DFT results

Formula, Symmetry, System, Theory, Remark, a_iso(¹⁴N) [MHz], Nitrogen-14 anisotropic hyperfine parameter (A∥ − a)/2 [MHz]
β-silicon nitride, "P6₃/m, hexagonal", "Al_Si–V_N center, charge -1, spin 1/2, on the N site with 3 Si at a mean 1.73 Å, about Cs symmetry, nucleus: N with 3 Si at 1.72 to 1.75 Å, 4.55 Å from the atom with the most spin", r2SCAN on HSE06 geometries, in a test radical the isotropic part was over 25% off the all-electron value, 32.6, 4.42